formula & symmetry & theory & remark & energy relative to the P-1 structure [meV/atom] \\
\hline
Al$_2$SiO$_5$ & C2/c & PBE+D3 & doubtful: it includes the strain energy of another functional's geometry & 65.75 \\